Calculated properties

According to hybrid DFT (HSE06), $\mathrm{Al_{Sc}}$-$\mathrm{N_{O}}$ in C-type scandium sesquioxide (in its lowest form at each charge) (remark: its two charges lie on unlike sites or axes; not checked against measurements) has a (0/2+) level relative to the valence band maximum of 2.12 eV, a linear pressure coefficient of ε(+2/0) − E$_{VBM}$ of -17 meV/GPa and a d[E$_{C}$ − ε(+2/0)]/dP of 25 meV/GPa. At the DFT (r2SCAN) level, $\mathrm{Tc_{Ge}}$ in rutile germanium(IV) oxide (P4$_{2}$/mnm) (net spin 2 μB at charge +1 and 3 μB at charge 0) (remark: this method missed its lab check) shows a (0/1+) level relative to the valence band maximum of 0.74 eV and a (0/1+) level's depth below the conduction band minimum of 1.76 eV. According to hybrid DFT (HSE06), $\mathrm{Fe_{i}}$ in tungstia (WO$_{3}$) (P2$_{1}$/c) (remark: a lower state may be missing; a less sure level; less sure for a partly filled d or f shell; an unsure finite-size correction; a charge may not be stable; the host's gap is unsure; this method missed its lab check) has a (4+/6+) level relative to the valence band maximum of 0.43 eV and a (4+/6+) level's depth below the conduction band minimum of 2.74 eV. According to hybrid DFT (HSE06), $\mathrm{Al_{La}}$ in hexagonal lanthanum sesquioxide (remark: r2SCAN misplaces the host's 4f levels; the carriers may be the host's own; a charge may not be stable; the host's gap may be too narrow) has a (2+/3+) level relative to the valence band maximum of 0.50 eV, a (2+/3+) level's depth below the conduction band minimum of 4.74 eV, a (0/2+) level relative to the valence band maximum of 1.08 eV and a (0/2+) level's depth below the conduction band minimum of 4.15 eV. At the DFT (r2SCAN) level, $\mathrm{Nb_{Hf}}$-$\mathrm{F_{i}}$ in monoclinic hafnium(IV) oxide (P2$_{1}$/c) (in its lowest form at each charge) (remark: not checked against measurements) shows a (0/1+) level relative to the valence band maximum of 0.39 eV, a linear pressure coefficient of ε(+1/0) − E$_{VBM}$ of 24 meV/GPa and a d[E$_{C}$ − ε(+1/0)]/dP of -19 meV/GPa. According to r2SCAN with HSE06 band edges, $\mathrm{Cr_{i}}$ in B-diniobium pentoxide (remark: a lower state may be missing; less sure for a partly filled d or f shell; an unsure finite-size correction; the host's gap is unsure) has a (5+/6+) level relative to the valence band maximum of 0.94 eV, a (5+/6+) level's depth below the conduction band minimum of 3.12 eV, a (4+/5+) level relative to the valence band maximum of 1.41 eV, a (4+/5+) level's depth below the conduction band minimum of 2.65 eV, a (3+/4+) level relative to the valence band maximum of 1.75 eV and a (3+/4+) level's depth below the conduction band minimum of 2.31 eV. At the r2SCAN+rVV10 with HSE06 band edges + a hydrogenic model with r2SCAN's band mass level, $\mathrm{Zn_{Al}}$ in GaAlSb$_{2}$ (P-4m2) (an ordered alloy) (remark: spin-orbit coupling matters here, and is left out; this method missed its lab check) shows a (1-/0) level relative to the valence band maximum of 0.02 eV and a (1-/0) level's depth below the conduction band minimum of 1.07 eV. According to G₀W₀@r2SCAN + r2SCAN relaxation energies, Pd on Zr's site in HfZrO4 (P-1) (an ordered alloy) (remark: less sure for a partly filled d or f shell; a charge may not be stable; the host's gap may be too narrow; not converged with the cell's size; not checked against measurements) has a (1-/0) level relative to the valence band maximum of 2.44 eV and a (2-/1-) level relative to the valence band maximum of 2.53 eV. According to hybrid DFT (HSE06), $\mathrm{V_{Zn}}$ in zinc monoselenide (ZnSe) (net spin 1 μB at charge -1 and 0 μB at charge -2) has a (2-/1-) level relative to the valence band maximum of 0.66 eV and a (2-/1-) level's depth below the conduction band minimum of 1.76 eV. According to DD-RSH-CAM, $\mathrm{Pt_{i}}$ in ferroelectric lithium metaniobate (remark: a lower state may be missing; spin-orbit coupling matters here, and is left out; less sure for a partly filled d or f shell; the guest may have taken a host atom's site; this method missed its lab check) has a (4+/5+) level relative to the valence band maximum of 1.49 eV, a (4+/5+) level's depth below the conduction band minimum of 4.70 eV, a (0/2+) level relative to the valence band maximum of 4.22 eV and a (0/2+) level's depth below the conduction band minimum of 1.97 eV. According to DFT (r2SCAN), $\mathrm{Sb_{Si}}$-$\mathrm{Te_{Si}}$ in elemental silicon (Si) (in its lowest form at each charge) has a (0/1+) level relative to the valence band maximum of 0.69 eV, a linear pressure coefficient of ε(+1/0) − E$_{VBM}$ of -12 meV/GPa and a d[E$_{C}$ − ε(+1/0)]/dP of -6 meV/GPa. At the HSE06 + a hydrogenic model with r2SCAN's band mass level, $\mathrm{Si_{Al}}$ in GaAl$_{3}$P$_{4}$ (P-43m) (an ordered alloy) (remark: this method missed its lab check) shows a (0/1+) level relative to the valence band maximum of 2.16 eV and a (0/1+) level's depth below the conduction band minimum of 0.15 eV. At the DD-r2SCAN level, $\mathrm{V_{C}}$-$\mathrm{V_{Si}}$ in 4H-carborundum (in its lowest form at each charge) (remark: the spin is unsure; its two charges lie on unlike sites or axes; not checked against measurements) shows a (1-/0) level relative to the valence band maximum of 2.16 eV, a linear pressure coefficient of ε(0/-1) − E$_{VBM}$ of 6 meV/GPa and a d[E$_{C}$ − ε(0/-1)]/dP of -3 meV/GPa. At the DD-r2SCAN level, $\mathrm{F_{O}}$-$\mathrm{V_{O}}$ in zircon (ZrSiO$_{4}$) (in its lowest form at each charge) (remark: its two charges lie on unlike sites or axes; not checked against measurements) shows a (1-/1+) level relative to the valence band maximum of 6.27 eV, a linear pressure coefficient of ε(+1/-1) − E$_{VBM}$ of 8 meV/GPa and a d[E$_{C}$ − ε(+1/-1)]/dP of 19 meV/GPa. According to hybrid DFT (HSE06), $\mathrm{N_{O}}$-$\mathrm{Nb_{Zr}}$ in monoclinic zirconium(IV) oxide (in its lowest form at each charge) (remark: its two charges lie on unlike sites or axes; not checked against measurements) has a (1-/0) level relative to the valence band maximum of 4.29 eV, a linear pressure coefficient of ε(0/-1) − E$_{VBM}$ of 17 meV/GPa and a d[E$_{C}$ − ε(0/-1)]/dP of -20 meV/GPa. According to r2SCAN with HSE06 band edges, $\mathrm{K_{Pb}}$ in lead(II) zirconate (PbZrO$_{3}$) (Pbam) (on the 4h site with 8 O neighbours at a mean 2.73 Å) (remark: the host's gap is unsure; the carriers probably lie mostly on the host's atoms; this method missed its lab check) has a (1-/1+) level relative to the valence band maximum of 0.44 eV and a (1-/1+) level's depth below the conduction band minimum of 3.42 eV.